Calculations on gaseous Fe(PF3)⁻ (quartet, anion of: (trifluorophosphine)iron) with ωB97X-D3(BJ) yield an iron–phosphorus distance of 2.073 Å.